{"formula": "VWC2", "sg": "Pmm2", "case": "-1.5% biaxial strain in the (001) plane", "xc": "SCAN", "D(E) averaged from about 0.2 eV below to about 0.2 eV above EF [states/eV per atom]": 0.680, "mean magnitude of the group velocity on the Fermi surface [10⁵ m/s]": 3.119}
{"formula": "HgZn3S4", "sg": "P-4m2", "xc": "HSE06@PBE", "theoretical band gap [eV]": 2.26}
{"formula": "NaLiNb2O6", "sg": "R3", "xc": "DFT-PBE", "unit-cell edge length a [Å]": 5.393, "lattice constant c [Å]": 14.01, "calculated density [g/cm^3]": 4.402, "⟨dNN⟩ [Å]": 1.960, "shortest O nearest-neighbour distance [Å]": 1.885, "maximum distance from O to its first-shell neighbors [Å]": 1.886}
{"formula": "TaAg", "sg": "Cmmm", "xc": "DFT-PBE", "E_form [eV atom⁻¹]": 0.35}
{"formula": "HfNbO4", "sg": "P-4m2", "xc": "DFT-PBEsol", "D(E) averaged from about 0.2 eV below to about 0.2 eV above EF [states/eV per atom]": 0.647}
{"formula": "RhCo", "sg": "Pm-3m", "xc": "DFT-r2SCAN", "remark": "doubtful: it includes the strain energy of another functional's geometry", "total-energy difference E − E_Pm [meV/atom]": -58.69}
{"formula": "In3AlB2N6", "sg": "Cm", "xc": "DFT-PBEsol", "electron effective mass m* [m_e]": 0.21}
{"formula": "Ge4ScBi3Te10", "sg": "Pm", "case": "+1.5% biaxial strain in the (001) plane", "xc": "AM05", "theoretical Eg^dir [eV]": 0.427}